Simulation summary

We ran r2SCAN on r2SCAN+rVV10 geometries on a surface Ru atom (bonded to O and 9 Ru, and to O of the adsorbate; 1.1 Å below the adsorbate-free surface's top heavy atom; one of 2 alike) beside reacted N2O (split into N2 (on Ru) and O (on Ru)) on Ru(0001), with a quarter layer of O in hcp hollows (2×2) (coverage 0.99 per nm²) (remark: other products may be lower) and found that its ground-state Bader charge of Ru is 0.45 e and its Bader charge of Ru with the core hole (hole charge included) is 0.12 e.